First-principles data

IrO2 (No. 136) by vdW-DF2 → electronic DOS in a window of about ±0.2 eV centered on the Fermi energy 0.574 states/eV per atom
wilkmanite (Ni3Se4) (C2/m), +3% biaxial strain in the (010) plane by DFT (PBE) → electronic DOS in a window of about ±0.2 eV centered on the Fermi energy 0.632 states/eV per atom, energy difference ΔE with respect to the unstrained lattice 11.00 meV atom⁻¹, average in-plane normal stress (+ tensile, − compressive) 3.340 GPa
AgGaSeTe (No. 8), -0.8% [001] uniaxial strain by r2SCAN meta-GGA → electronic DOS in a window of about ±0.2 eV centered on the Fermi energy 0.356 states/eV per atom, ⟨vF⟩ 6.697 10⁵ m/s
WTa2 (No. 164) by r2SCAN meta-GGA → electronic DOS in a window of about ±0.2 eV centered on the Fermi energy 0.924 states/eV per atom
InBAsSb (Pm) by DFT (PBEsol) → electronic DOS in a window of about ±0.2 eV centered on the Fermi energy 0.135 states/eV per atom
Zr4AlInN2 (No. 187), fixed Ti4AlInN2 cell by DFT-LDA → electronic DOS in a window of about ±0.2 eV centered on the Fermi energy 0.316 states/eV per atom
Ag3Cu3SnGe (No. 25), fixed Ag3Cu3SnSb cell by DFT (PBE) → electronic DOS in a window of about ±0.2 eV centered on the Fermi energy 0.309 states/eV per atom
SnCu (No. 166), fixed AlCu cell by r2SCAN meta-GGA → electronic DOS in a window of about ±0.2 eV centered on the Fermi energy 0.259 states/eV per atom
CuInBr4 (No. 156) by r2SCAN+D4 → electronic DOS in a window of about ±0.2 eV centered on the Fermi energy 0.937 states/eV per atom, degree of spin polarisation around EF -44.08 %, largest local spin magnetic moment μ_spin 0.375 μ_B
L12 AgPt3, -3% [001] uniaxial strain by r2SCAN meta-GGA → electronic DOS in a window of about ±0.2 eV centered on the Fermi energy 0.864 states/eV per atom, ⟨vF⟩ 4.353 10⁵ m/s, energy difference ΔE with respect to the unstrained lattice 4.762 meV atom⁻¹, σ (uniaxial, tension positive) -2.916 GPa
BaLuAl4Ge4 (No. 10) by DFT (PBE) → electronic DOS in a window of about ±0.2 eV centered on the Fermi energy 0.229 states/eV per atom
AuTe2I (No. 51), -2.4% [010] uniaxial strain, lateral dimensions fixed by DFT (PBEsol) (remark: doubtful) → electronic DOS in a window of about ±0.2 eV centered on the Fermi energy 0.103 states/eV per atom
ZrH (P42/mmc), on the lattice of TiH by DFT (PBEsol) → electronic DOS in a window of about ±0.2 eV centered on the Fermi energy 0.480 states/eV per atom
Ru2Co3Ni3 (P-4m2), on the lattice of Fe2Co3Ni3 by MS2 → electronic DOS in a window of about ±0.2 eV centered on the Fermi energy 0.981 states/eV per atom, degree of spin polarisation around EF 7.82 %, largest local spin magnetic moment μ_spin 1.684 μ_B
SnReS2Se2 (P3m1) by DFT-LDA → electronic DOS in a window of about ±0.2 eV centered on the Fermi energy 0.516 states/eV per atom, degree of spin polarisation around EF 28.14 %, largest local spin magnetic moment μ_spin 0.667 μ_B
ZrTiSe4 (P-4m2) by DFT (PBEsol) → electronic DOS in a window of about ±0.2 eV centered on the Fermi energy 0.131 states/eV per atom
MoPtSe4 (P2/m) by DFT (PBEsol) (remark: not the ground state) → electronic DOS in a window of about ±0.2 eV centered on the Fermi energy 0.628 states/eV per atom, largest local spin magnetic moment μ_spin 0.000 μ_B
SnTe (Cmcm) by DFT-LDA (remark: doubtful) → electronic DOS in a window of about ±0.2 eV centered on the Fermi energy 0.035 states/eV per atom
Cd3BiSbAs2 (P-6m2) by DFT (PBEsol) → electronic DOS in a window of about ±0.2 eV centered on the Fermi energy 0.232 states/eV per atom
HfVAsP (No. 44) by optB88-vdW → electronic DOS in a window of about ±0.2 eV centered on the Fermi energy 0.659 states/eV per atom, ⟨vF⟩ 1.974 10⁵ m/s, degree of spin polarisation around EF -20.24 %, largest local spin magnetic moment μ_spin 0.567 μ_B
NiSi (Pmmn), +0.75% biaxial strain in the (001) plane by r2SCAN meta-GGA → electronic DOS in a window of about ±0.2 eV centered on the Fermi energy 0.274 states/eV per atom, ⟨vF⟩ 6.007 10⁵ m/s
Mn2FePt (P4/mmm) by DFT (PBE) → electronic DOS in a window of about ±0.2 eV centered on the Fermi energy 0.878 states/eV per atom, degree of spin polarisation around EF 53.75 %, largest local spin magnetic moment μ_spin 3.619 μ_B
hcp Cu (P63/mmc), +1.5% biaxial strain in the (10-10) plane by PW91 → electronic DOS in a window of about ±0.2 eV centered on the Fermi energy 0.323 states/eV per atom, ⟨vF⟩ 9.838 10⁵ m/s
La2MnCoSi2 (No. 115), -1% equibiaxial strain in (001) by PW91 → electronic DOS in a window of about ±0.2 eV centered on the Fermi energy 0.879 states/eV per atom, degree of spin polarisation around EF -54.22 %, largest local spin magnetic moment μ_spin 1.470 μ_B